Computed values

| Formula | Symmetry | Case | measured | Method | Remark | Result |
|---|---|---|---|---|---|---|
| O3SbY | R3m | at 1.5 GPa | - | PBEsol | - | static ε_r 9.0 |
| K2YBiS4 | P2/m | +1.5% uniaxial strain along [100] | - | HSE06 | - | calculated minimum direct band gap 2.997 eV; strain energy per atom 1.416 meV/atom; uniaxial stress (+ tensile, − compressive) 1.145 GPa |
| HfZrTi2Nb2N6 | Amm2 | - | - | mBEEF | - | calculated band-gap energy 0.00 eV |
| Bi2La3Te | Immm | - | - | r2SCAN | - | min. optical phonon freq. at Γ (imag. as negative) 52.56 cm-1 |
| 9R-zinc sulphide | - | - | ZnS (sphalerite, F-43m): band gap 3.6 eV (at Γ) | HSE06 | - | calculated minimum direct band gap 3.337 eV |
| BaLi4P2 | R-3m | - | - | SevenNet-0+D3(BJ) (machine-learned potential) | - | volume per atom 18.4 Å³ per atom |
| GeIn2Ni3 | P6/mmm | (11-20) in-plane biaxial strain of -1.6% | - | PET-MAD-S 1.6 (machine-learned potential) | - | volume per atom 15.8 Å³ per atom |
| Pb3SSnTe3 | R3m | - | - | PBE0 | - | volume per atom 32.0 Å³ per atom |
| ordered La2GaSi1.5Ge1.5 | C2 | - | - | PET-OMAD-S (machine-learned potential) | - | min. optical phonon freq. at Γ (imag. as negative) -43.88 cm-1 |
| ordered BaW0.5Mo0.5O4 | I-4 | - | - | PET-OMat-S (machine-learned potential) | - | Voigt–Reuss–Hill shear modulus 22.71 GPa; aggregate Young's modulus Y (VRH) 59.80 GPa; stiffness matrix element C11 86.09 GPa; stiffness matrix element C12 47.50 GPa; stiffness matrix element C13 37.72 GPa; stiffness matrix element C33 74.64 GPa |
| ordered In0.2Sc0.4Al0.4N | Imm2 | - | - | SG4 | - | CBM effective mass 0.72 m₀ |
| NaTl2InBr4 | P2/m | - | - | PBEsol | doubtful | direction-averaged optical dielectric constant 5.286; long-wavelength refractive index n_∞ averaged over polarisation directions 2.299 |
| LiZrPtGa | F-43m | - | - | LDA | doubtful: it includes the strain energy of another functional's geometry | formation energy -0.89 eV atom⁻¹ |
| Rb2CrH5 | P4/mmm | - | - | optPBE-vdW | not the ground state | formation energy -0.15 eV atom⁻¹ |
| Hf2PtS5Se | P3m1 | +2% [1-100] uniaxial strain, lateral dimensions fixed | - | rVV10 | - | strain energy per atom 3.958 meV/atom; uniaxial stress (+ tensile, − compressive) 2.829 GPa |
| delafossite silver indium oxide | R-3m | +2% [11-20] uniaxial strain, lateral dimensions fixed | unstrained AgInO2 (α, delafossite, R-3m): band gap 1.9 eV | LDA | - | calculated band-gap energy 0.25 eV |
| AlC4Ta2Ti | P2/m | - | - | r2SCAN | - | room-temperature resistivity 18.0 uOhm cm |
| La4Na2OS11Ta2 | P1 | at 4.5 GPa | - | r2SCAN | - | static ε_r 24.1 |
| Nb2TiMo3 | Cmm2 | - | - | r2SCAN | - | electron-phonon coupling strength λ 1.297; conduction-electron mean free path at 300 K 3.714 nm |
| Al2CuIr | Fm-3m | - | - | r2SCAN | - | density of states within about 0.2 eV of the Fermi energy 0.345 states/eV per atom; average v_F 8.534 10⁵ m/s; direction-averaged Drude plasma frequency 7.375 eV; ⟨ρλ⟩ (orientational average) 8.447 10⁻¹⁶ Ω m² |
| As2In5N2P | R3m | - | - | r2SCAN+SOC | doubtful: it includes the strain energy of another functional's geometry | formation energy -0.06 eV atom⁻¹ |
| PbSi5 | C2/m | (001) in-plane biaxial strain of +1.2% | - | r2SCAN | - | distance from Pb to its farthest first-shell neighbor 2.667 Å; out-of-plane strain normal to (001) -0.553 % |
| Ag3Pt | P4/mmm | - | - | LDA | - | volume per atom 15.6 Å³ per atom |
| LaO8Ta2Y | P2 | - | - | r2SCAN+D3(BJ) | doubtful: it includes the strain energy of another functional's geometry | formation energy -3.56 eV atom⁻¹ |
| F6LiRbTi | P312 | - | - | r2SCAN | - | min. optical phonon freq. at Γ (imag. as negative) 65.00 cm-1; direction-averaged optical dielectric constant 2.052; long-wavelength refractive index n_∞ averaged over polarisation directions 1.432; optical anisotropy Δn (n_e − n_o) -0.018 |
| BBiS4Sr | C2/m | - | - | rev-vdW-DF2 | - | volume per atom 23.2 Å³ per atom |
| HfNO2Y | I212121 | - | - | mBEEF | - | formation energy -3.10 eV atom⁻¹ |
| ordered Hf0.5Zr0.5GeO4 | I-4 | - | - | PET-OMAD-S (machine-learned potential) | - | volume per atom 10.3 Å³ per atom |
| MgRh5 | P-62m | - | - | HSE03 | - | density of states within about 0.2 eV of the Fermi energy 0.742 states/eV per atom |
| RhNiAl2 | Fm-3m | - | - | PET-OMAD-S (machine-learned potential) | - | stiffness matrix element C11 164.8 GPa; stiffness matrix element C12 181.2 GPa; stiffness matrix element C44 109.1 GPa |
| ordered Sc0.2Ga0.8N | I-4m2 | in the ScAl4N5 lattice | - | PBEsol | - | calculated minimum direct band gap 2.330 eV |
| ordered Mg0.5Zn0.5S0.75Te0.25 | P3m1 | at 6 GPa | - | HSE06 | - | calculated band-gap energy 1.18 eV |